DFT results

trigonal Al<sub>3</sub>InS<sub>4</sub>F<sub>4</sub> [P3m1]
functional: SevenNet-0+D3(BJ) (machine-learned potential)
lowest optical phonon at the zone centre (negative if imaginary): 45.85 cm⁻¹

monoclinic Co<sub>2</sub>PtCu<sub>8</sub> [C2/m]
functional: PBEsol+DMFT
calculated band gap: 0.0 eV

LaAu6Si2 [P4/mmm], -1.6% biaxial strain in the (001) plane
functional: GGA-PBEsol
volume: 18 Å³/atom

cubic ZrIrCo<sub>4</sub> [F-43m], uniaxially strained by +1.5% along [001], zero transverse strain
functional: HSE
calculated band gap: 0.0 eV